First-principles data

1. theta-Al₂Cu, (100) face, film 12.0 angstroms in thickness: r²SCAN mean distance to the nearest neighbour 2.487 Å, distance between the film's outermost nuclei 10.50 Å, shortest distance between two atoms 2.406 Å
2. hexagonal WN in P6̄m2, (112̄0) face, film 7.1 angstroms in thickness: GGA-PBEsol mean distance to the nearest neighbour 2.124 Å, distance between the film's outermost nuclei 5.551 Å, shortest distance between two atoms 2.085 Å
3. GeSi₂N₄ in P2₁/m, (010) face, film 5.9 angstroms in thickness: GGA-PBEsol mean distance to the nearest neighbour 1.699 Å, distance between the film's outermost nuclei 4.979 Å, shortest distance between two atoms 1.619 Å
4. SrCaTe2 in P4/mmm, (110) surface, 19.4 Å film: r²SCAN mean distance to the nearest neighbour 3.230 Å, distance between the film's outermost nuclei 16.70 Å, shortest distance between two atoms 3.119 Å
5. B20 RuGe, (001) face, film 4.8 angstroms in thickness: GGA-PBEsol (remark: doubtful: the cells may differ in a second way, such as a distortion that only some of them made, so their differences needn't come from the stated change) mean distance to the nearest neighbour 2.394 Å, distance between the film's outermost nuclei 3.076 Å, shortest distance between two atoms 2.393 Å
6. purple plague (AuAl₂), (110) face, film 6.4 angstroms in thickness: GGA-PBE mean distance to the nearest neighbour 2.619 Å, distance between the film's outermost nuclei 4.395 Å, shortest distance between two atoms 2.600 Å
7. Hf3TiS8 in P-3m1, sheet, 2 layers: PBE+D3(BJ) mean distance to the nearest neighbour 2.481 Å, height between the outermost atoms 8.676 Å, mean spacing of the layers 5.721 Å
8. Sb2SeTe2 in Cm, (010) surface, 4.2 Å film: GGA-PBE mean distance to the nearest neighbour 2.705 Å, distance between the film's outermost nuclei 4.700 Å, shortest distance between two atoms 2.579 Å
9. WC-type TaC, (112̄0) face, film 10.6 angstroms in thickness: GGA-PBEsol mean distance to the nearest neighbour 2.172 Å, distance between the film's outermost nuclei 8.820 Å, shortest distance between two atoms 2.037 Å
10. MgV₂O₆ in C2/m, (010) face, film 3.5 angstroms in thickness: GGA-PBE mean distance to the nearest neighbour 1.732 Å, distance between the film's outermost nuclei 2.373 Å, shortest distance between two atoms 1.667 Å
11. PtCoGeSi in P4mm, (110) surface, 4.6 Å film: GGA-PBEsol mean distance to the nearest neighbour 2.330 Å, distance between the film's outermost nuclei 2.576 Å, shortest distance between two atoms 2.212 Å
12. face-centered cubic La, (001) face, film 12.8 angstroms in thickness: r²SCAN mean distance to the nearest neighbour 3.595 Å, distance between the film's outermost nuclei 9.986 Å, shortest distance between two atoms 3.570 Å
13. MgSiAs2 in P3m1, (11-20) surface, 10.1 Å film: GGA-PBEsol mean distance to the nearest neighbour 2.364 Å, distance between the film's outermost nuclei 9.137 Å, shortest distance between two atoms 2.230 Å
14. zinc-blende CdSe, (110) face, film 17.2 angstroms in thickness: GGA-PBEsol mean distance to the nearest neighbour 2.601 Å, distance between the film's outermost nuclei 15.44 Å, shortest distance between two atoms 2.570 Å
15. W₂MoGeSi₅ in Cm, (010) face, film 9.1 angstroms in thickness: GGA-PBEsol mean distance to the nearest neighbour 2.531 Å, distance between the film's outermost nuclei 7.329 Å, shortest distance between two atoms 2.480 Å
16. FeSb in P6₃/mmc, (101̄0) face, film 6.8 angstroms in thickness: GGA-PBEsol mean distance to the nearest neighbour 2.491 Å, distance between the film's outermost nuclei 5.601 Å, shortest distance between two atoms 2.412 Å
17. MnP-type ZrTe in Pnma, (001) surface, 10.6 Å film: GGA-PBE mean distance to the nearest neighbour 2.881 Å, distance between the film's outermost nuclei 9.927 Å, shortest distance between two atoms 2.837 Å
18. RhPbBi in Ima2, (010) surface, 13.4 Å film: GGA-PBEsol mean distance to the nearest neighbour 2.770 Å, distance between the film's outermost nuclei 12.47 Å, shortest distance between two atoms 2.676 Å
19. K₂Au₃ in Immm, (100) face, film 9.7 angstroms in thickness: r²SCAN mean distance to the nearest neighbour 2.952 Å, distance between the film's outermost nuclei 7.974 Å, shortest distance between two atoms 2.661 Å
20. RbZnBr3 in P63/mmc, (10-10) surface, 6.4 Å film: GGA-PBEsol mean distance to the nearest neighbour 2.752 Å, distance between the film's outermost nuclei 4.010 Å, shortest distance between two atoms 2.550 Å
21. AlB3N3P in Cm, (010) surface, 7.0 Å film: GGA-PBEsol mean distance to the nearest neighbour 1.554 Å, distance between the film's outermost nuclei 6.391 Å, shortest distance between two atoms 1.345 Å
22. Ga₃AlN₄ in Cm, (010) face, film 8.0 angstroms in thickness: GGA-PBE mean distance to the nearest neighbour 1.889 Å, distance between the film's outermost nuclei 6.510 Å, shortest distance between two atoms 1.800 Å
23. AlN in Fm-3m, (001) surface, 10.1 Å film: GGA-PBEsol mean distance to the nearest neighbour 2.017 Å, distance between the film's outermost nuclei 8.200 Å, shortest distance between two atoms 2.003 Å
24. NiAs-type MgTe, (101̄0) face, film 10.9 angstroms in thickness: r²SCAN mean distance to the nearest neighbour 2.929 Å, distance between the film's outermost nuclei 9.789 Å, shortest distance between two atoms 2.905 Å
25. RbNaLi₂O₂ in Pmn2₁, (100) face, film 3.4 angstroms in thickness: GGA-PBEsol mean distance to the nearest neighbour 2.014 Å, distance between the film's outermost nuclei 2.384 Å, shortest distance between two atoms 1.790 Å
26. GaAlSb₂ in R3m, (112̄0) face, film 8.8 angstroms in thickness: GGA-PBE mean distance to the nearest neighbour 2.679 Å, distance between the film's outermost nuclei 7.203 Å, shortest distance between two atoms 2.666 Å
27. NiGa₂S₄ in P3̄m1, nanosheet, 2 layers thick: rev-vdW-DF2 mean distance to the nearest neighbour 2.282 Å, height between the outermost atoms 20.92 Å, mean spacing of the layers 12.02 Å
28. Sr₂MgWO₆ in I4/m, (100) face, film 11.1 angstroms in thickness: r²SCAN mean distance to the nearest neighbour 2.007 Å, distance between the film's outermost nuclei 10.66 Å, shortest distance between two atoms 1.808 Å
29. InGaAsSb in R3m, (11-20) surface, 8.8 Å film: GGA-PBE mean distance to the nearest neighbour 2.605 Å, distance between the film's outermost nuclei 7.763 Å, shortest distance between two atoms 2.506 Å
30. CoAg in P-6m2, (11-20) surface, 5.3 Å film: GGA-PBEsol mean distance to the nearest neighbour 2.404 Å, distance between the film's outermost nuclei 4.281 Å, shortest distance between two atoms 2.191 Å
31. B1 CdS, (110) face, film 5.7 angstroms in thickness: GGA-PBEsol mean distance to the nearest neighbour 2.646 Å, distance between the film's outermost nuclei 3.767 Å, shortest distance between two atoms 2.613 Å
32. NiCu in P-6m2, (11-20) surface, 8.6 Å film: GGA-PBEsol mean distance to the nearest neighbour 2.395 Å, distance between the film's outermost nuclei 7.366 Å, shortest distance between two atoms 2.338 Å